formula & symmetry & method & density of states within about 0.2 eV of the Fermi level [states/eV per atom] & spin polarisation near the Fermi level [%] & largest spin moment on one atom [μB] \\
\hline
W2CoPt2Ni & P4mm & DFT-LDA & 1.096 & -47.07 & 1.825 \\